DFT results

Task: estimate the r2SCAN result for Fe4Si [I4/m].
Answer: particle elongation (Gibbs–Wulff construction) 1.06, Wulff shape flatness 1, proportion of the equilibrium particle surface occupied by the dominant facet type 39 %, area-weighted mean surface energy from the Wulff construction 2.18 J/m², ΔEf (5 nm particle) 0.076 eV/atom and Wulff crystal sphericity 0.96

Task: estimate the r2SCAN result for MnNb2Te6 [C2/m].
Answer: formation energy per atom -0.5 eV/atom

Q: What does r2SCAN give for UZr2N3 [C2/m]?
A: The ρ_calc is 9.90 g/cm3, the energy relative to competing phases is 35 meV per atom, the cohesive energy Ec is 7.01 eV/atom and the density of states at the Fermi energy is 0.38 per eV per atom.

Q: What does an optimally tuned hybrid (PBE-based, with a spin-orbit correction) give for Cd2Ga2O5 [R3m]?
A: The min. direct gap minus Eg (optimally tuned hybrid DFT) is 0.00 eV.